Simulation summary

optB88-vdW//rev-vdW-DF2 gives the reaction Ti(N(CH3)2)2Cl2* + H* → Ti(N(CH3)2)2Cl* + HCl* on Si/Ti-terminated Ti5Si3(0001) (remark: the same calculation in rev-vdW-DF2 missed its lab check; the program warned about an electronic state; the path's real top is probably higher; probably too high; only an estimate, as no saddle converged) an activation barrier from the separately adsorbed reactants of 2.88 eV.
HSE06 on r2SCAN geometries predicts that an In atom (bonded to 6 O; 3.61 Å from the defect) at an O vacancy holding two H (charge 0; as two H on metals; the missing O was bonded to 2 In and 2 Zn; nearest metals In at 2.0 Å, Zn at 2.0 Å, Zn at 2.2 Å, In at 2.7 Å and Ga at 3.3 Å) in a-InGaZnO4 cooled at a rate of 3 × 10¹² K/s (remark: such values missed their lab check, which had only other elements; a learned potential made the glass) has a quadrupole coupling C_Q of ¹¹⁵In of -90 MHz.
ωB97X-D3(BJ) gives the gas-phase reaction GeClF3 + HF → GeF4 + HCl a Ge-F distance (new bond in the first product) of 1.70 Å, a Ge-F Mayer bond order (new bond in the first product) of 1.07, a Hirshfeld charge on the Ge in the first product of 0.77 e, a H-Cl distance (new bond in the second product) of 1.28 Å and a H-Cl Mayer bond order (new bond in the second product) of 0.99.
DD-r2SCAN predicts that Rh on Si's site in 3C-SiC [F-43m] (net spin 1 μB at charge 0 and 2 μB at charge -1) (remark: such values missed their lab check) has a relaxation energy (charge 0, from the geometry of charge -1) of 0.29 eV, a Huang Rhys factor (charge 0, from the geometry of charge -1) of 4.1, an effective phonon energy (charge 0, along the 0/-1 configuration coordinate) of 60 meV, a relaxation energy (charge -1, from the geometry of charge 0) of 0.29 eV, a Huang Rhys factor (charge -1, from the geometry of charge 0) of 4.0 and an effective phonon energy (charge -1, along the 0/-1 configuration coordinate) of 61 meV.
PBEsol gives antisite mixing between the sublattices of Ni2Al3 [P-3m1] (chemical long-range order 0.50 on a scale from 0 for random to 1 for ordered) (remark: the lattice partly rebuilt itself on relaxing; not fully relaxed) a density of states at the Fermi level of 0.37 states/(eV atom) and an energy above the perfect crystal of 0.217 eV/atom.
r2SCAN predicts that an In atom (bonded to 5 O at 2.08 to 2.27 Å) in amorphous ternary oxide containing indium and gallium in a mole ratio of 2 to 1 (quenched, defect-free, sample ID 7) (remark: such values missed their lab check, which had only other elements; a learned potential made the glass) has a quadrupole coupling C_Q of ¹¹⁵In of -144 MHz and a field-gradient asymmetry η of 0.22.
r2SCAN on PBEsol geometries gives antisite disorder in LaSi2 [I41/amd] (long-range order parameter 0.74, where 1 is ordered and 0 random) (remark: from only two cells; the lattice partly rebuilt itself on relaxing; a cell changed shape, which a film might not allow; not fully relaxed) a density of states at the Fermi level of 0.47 states/(eV atom) and an energy above the perfect crystal of 0.192 eV/atom.
DD-PBE0 on HSE06 geometries gives a C-on-O substitution paired with a Li interstitial (C_{O}–Li_{i}) in alpha-quartz SiO2 [P3221] (charge 0, spin 1/2, about C1 symmetry, nucleus: Si with 3 O at 1.61 to 1.63 Å and 1 C at 1.83 Å, 1.83 Å from the atom with the most spin) a net spin on the atom (in its Voronoi cell) of 0.016 electrons.